trigonal SiO2(10-11) covered by cubic SrF2(110), fit 2 by r²SCAN+rVV10 => shortest distance across 1.61 Å
tetragonal ZnF2(100) covered by cubic LiZn(100) by r²SCAN+rVV10 => shortest distance across 1.83 Å, interface dipole -1.27 eV
trigonal SiO2(10-10) covered by aragonite-type NdBO3(100) by r²SCAN+rVV10 => shortest distance across 1.63 Å
cubic CaO(100) covered by WC-type ZrTe(10-10) by r²SCAN+rVV10 => shortest distance across 3.50 Å, interface dipole 0.419 eV
Fm-3m Ir(111) on Fm-3m PbTe(100) by r²SCAN+rVV10 => shortest distance across 2.63 Å, interface dipole 1.69 eV
cubic SrO(100) covered by cubic LuRh2(100) by r²SCAN+rVV10 => shortest distance across 2.13 Å, interface dipole 2.09 eV
hexagonal AlN(10-10) covered by hexagonal NbAu2(10-11) by r²SCAN+rVV10 => shortest distance across 2.16 Å, interface dipole 0.618 eV
rock-salt MgO(100) covered by orthorhombic SrNbO3(010) by r²SCAN+rVV10 => shortest distance across 2.16 Å, interface dipole 0.0526 eV
rhombohedral Al2O3(01-12) covered by fcc Ag(111) by r²SCAN+rVV10 => shortest distance across 2.38 Å, interface dipole 0.498 eV
Fm-3m Co2FeAl(110) on R-3m Ba3As2O8(01-12) by r²SCAN+rVV10 => shortest distance across 2.07 Å, interface dipole 2.28 eV
ε-ZnO2H2(001) covered by 1T-PdTe2(0001) by r²SCAN+rVV10 => shortest distance across 2.30 Å, interface dipole -0.675 eV
cubic SrTiO3(110) covered by cubic V3Sn(110) by r²SCAN+rVV10 => shortest distance across 1.84 Å, interface dipole -0.0844 eV
orthorhombic CaTiO3(010) covered by orthorhombic ZrPtGe(100) by r²SCAN+rVV10 => shortest distance across 2.08 Å, interface dipole -0.338 eV
Fd-3m NdMg2(111) on Pmc21 AlGaN2(010) [wurtzite (10-10)] by r²SCAN+rVV10 => shortest distance across 2.63 Å, interface dipole -0.683 eV
antifluorite Na2Te(111) covered by trigonal HfTe2(0001) by r²SCAN+rVV10 => shortest distance across 3.15 Å, interface dipole 0.539 eV
orthorhombic MgSiN2(010) covered by cubic C(110) by r²SCAN+rVV10 => shortest distance across 1.42 Å
rhombohedral Tl2O(0001) covered by fcc Al(111) by r²SCAN+rVV10 => shortest distance across 3.05 Å, interface dipole 0.0296 eV
monoclinic B4C(010) covered by hexagonal Ru(10-11) by r²SCAN+rVV10 => shortest distance across 1.98 Å, interface dipole 0.463 eV
cubic NaF(100) covered by cubic TaN(100), fit 2 by r²SCAN+rVV10 => shortest distance across 2.28 Å, interface dipole 1.42 eV
Cmcm Nb2B3(010) on R-3m KLaO2(0001) by r²SCAN+rVV10 => shortest distance across 3.87 Å, interface dipole 2.26 eV
Fd-3m NdPt2(110) on Fm-3m CdF2(110) by r²SCAN+rVV10 => shortest distance across 2.22 Å, interface dipole -1.11 eV
monoclinic Y2Si2O7(110) covered by bcc K(110) by r²SCAN+rVV10 => shortest distance across 2.67 Å, interface dipole 0.113 eV
tetragonal GeO2(100) covered by rhombohedral Bi4Se3(0001) by r²SCAN+rVV10 => shortest distance across 2.95 Å, interface dipole -1.29 eV
cubic BAs(110) covered by MAX-phase Ti2AlN(10-10) by r²SCAN+rVV10 => shortest distance across 2.17 Å, interface dipole -0.779 eV